crystal & space group & system & method & remark & result \\
\hline
AlAg$_2$Te$_3$(010) surface & Cc & 6.6 Å thick film & LDA & doubtful: it includes the strain energy of another functional's geometry & E$_{surf}$ 0.46 J m⁻² \\
MgCa$_3$Sr & Pm-3m & yttrium incorporated on the strontium sublattice (Y$_{Sr}$), 1-in-6 replacement & r2SCAN & doubtful: it includes the strain energy of another functional's geometry & substitutional energy 0.37 eV \\